r2SCAN ΔSCF on r2SCAN+rVV10 geometries gives an N atom (in C2H6N; bonded to 2 C, and to 2 La of the surface) of the adsorbed product of the step SiMe3(NMe2) → SiMe3* + NMe2* on bare hexagonal La<sub>2</sub>O<sub>3</sub>(0001) surface (coverage 0.83 per nm²) (remark: not checked against measurements; the product may have lower forms) an initial-state contribution to the N 1s core-level shift relative to N bonded to 2 C and Si in gas-phase SiMe3(NMe2) of -0.48 eV.

PBEsol ΔSCF on HSE06 geometries predicts that an N atom (bonded to 3 Si at 1.73 to 1.86 Å; 3.0 Å from the defect's centre; 3.9 Å into the amorphous Si3N4 from the interface at the N face (000-1) of Al0.25Ga0.75N) at an N vacancy (charge +2; spin moment 1 μB; 1.8 Å into the amorphous Si3N4 from the interface at the N face (000-1) of Al0.25Ga0.75N) in a stack of slab of Al<sub>0.25</sub>Ga<sub>0.75</sub>N with Si<sub>3</sub>N<sub>4</sub>-covered polar faces (remark: atoms' shifts narrowly missed their lab check; one small model of the interface) has a N 1s core-level shift in the initial-state approximation, with respect to the same atom in the absence of the defect of 0.91 eV and a final-state (screening) contribution to the N 1s binding energy shift relative to the same atom in the defect-free structure of 0.06 eV.

r2SCAN ΔSCF on r2SCAN+rVV10 geometries gives an N atom (in C6H19N2Si, which has no bond to the surface; bonded to 2 C and Si) of reacted SiMe2(NMe2)2 (turned into C6H19N2Si (with H from the slab, with no bond to the surface)) on (111) face of TiN with a full O adlayer, one-third H-capped, occupying the positions of the missing next N layer (coverage 1.08 per nm²) (remark: its lab check passed, but had no case like this; an idealized termination; other products may be lower) a N 1s initial-state shift vs. the substrate line of 1.09 eV.

r2SCAN ΔSCF on r2SCAN+rVV10 geometries predicts that an N atom (in C8H23N4Zr; bonded to 2 C and Zr) of reacted Zr(NMe2)4 (split into C8H23N4Zr (on W) and H (on W)) on clean W(110) surface (coverage 0.88 per nm²) (remark: not checked against measurements; other products may be lower) has an initial-state part of the N 1s shift (relative to N bonded to 2 C and Zr in gaseous Zr(NMe2)4, after adding the adsorbate-free surface's work function) of 2.14 eV.

r2SCAN ΔSCF on r2SCAN+rVV10 geometries predicts that an N atom (bonded to 2 C and Si, and to Ru of the surface; one of 2 alike) of intact adsorbed SiMe2(NMe2)2 on RuAl(110) (clean surface) (coverage 1.00 per nm²) (remark: not checked against measurements) has an initial-state part of the N 1s shift (relative to N bonded to 2 C and Si in gaseous SiMe2(NMe2)2, after adding the adsorbate-free surface's work function) of 3.05 eV.

r2SCAN ΔSCF on r2SCAN+rVV10 geometries predicts that an N atom (bonded to 2 C and Mo) of intact adsorbed Mo(NMe2)4 on clean Ru(0001) surface (coverage 0.99 per nm²) (remark: not checked against measurements) has an initial-state part of the N 1s shift (relative to N bonded to 2 C and Mo in gaseous Mo(NMe2)4, after adding the adsorbate-free surface's work function) of 1.73 eV.

r2SCAN ΔSCF gives the Rh<sub>Si</sub> defect in β-trisilicon tetranitride (charge +1, atom: N with 2 Si at 1.75 to 1.76 Å and 1 Rh at 1.82 Å, 1.8 Å from the defect) (remark: such values missed their lab check) a N 1s initial-state CLS vs. the equivalent site in defect-free bulk of 2.31 eV.